First-principles data

Formula, Space group, System, measured, Theory, Remark, Result
TaMoS4, Pmmn, "free-standing 2D crystal, 1 layer", -, PBE+D3(BJ), -, energy of cleavage 0.56 J/m2
SnGe3, R3m, "(11-20) surface, 8.3 Å film, hydrogen-capped", -, PBE, doubtful: it includes the strain energy of another functional's geometry, E_surf with the bulk solid and H2 molecules as reference states 0.351 J/m2
RuAl, P4/mmm, "Ge substituting for Al, under -2.4% of biaxial strain in the (001) plane, 1 in 16", -, PBE, -, electronic density of states near the Fermi level (within about 0.4 eV) 0.673 states/eV per atom
PbSn3O4, Amm2, "sheet, 2 layers", -, PBE+D3(BJ), -, calculated minimum vertical band gap 1.773 eV
LaBiOSe2, P4/nmm, -, -, PBEsol, -, calculated Eg 0.59 eV
(11-20)-oriented CuPt-ordered In0.5Ga0.5Sb surface, -, 6.7 Å film, -, PBEsol, -, mean NN distance 2.695 angstrom; film thickness (nucleus to nucleus) 5.182 angstrom; closest atom–atom distance 2.636 angstrom
(100)-oriented RbTlO surface, P4/nmm, 12.7 Å film, -, LAK, -, electron affinity χ 2.91 eV
(11-20)-oriented ordered In0.5Al0.5Sb surface, R3m, 11.2 Å film, -, LDA, -, ionization energy 4.90 eV
ordered Ga1.5Al0.5S3, Cm, "point defect V_S^× (site 3 of 6), 30-atom cell", -, PBE+D3(BJ), -, calculated largest energy gap near the Fermi level 0.911 eV; calculated energy separation between the highest filled and lowest empty states 0.911 eV
(11-20)-oriented B4 magnesium oxide surface, -, 9.9 Å film, MgO (Fm-3m): electron affinity 0.85 eV, r²SCAN+D4, -, electron affinity χ 2.06 eV
Rh2O3(III)-type indium(III) oxide, -, -, "In2O3 (cubic bixbyite, Ia-3): band gap 2.9 eV (indirect)", HSE06@PBE, -, calculated largest energy gap near the Fermi level 2.573 eV; calculated energy separation between the highest filled and lowest empty states 2.573 eV
AgIn, Pm, -, -, r2SCAN, -, a 5.475 angstrom; length of lattice vector b 4.696 angstrom; c 8.406 angstrom; angle between the a and c axes of the conventional cell 104.2 deg
(010)-oriented ordered Hf0.5Ti0.5O2 surface, Pc, 9.4 Å film, -, HSE06, -, ionization energy 8.69 eV
ordered In0.5Ga0.25Al0.25N, P3m1, "point defect In_Ga^× (site 2 of 2), 48-atom cell", -, HSE06@PBE, -, calculated largest energy gap near the Fermi level 1.175 eV; calculated energy separation between the highest filled and lowest empty states 1.175 eV
ZnTiO2Cl2, -, "point defect S_Cl (next to 2 Ti) in a sheet, 1 in 8", -, PBE, -, ΔE_sub 2.44 eV
Ge2SeTe, P21/m, "sheet, 1 layer", -, rev-vdW-DF2, -, ionization energy 4.57 eV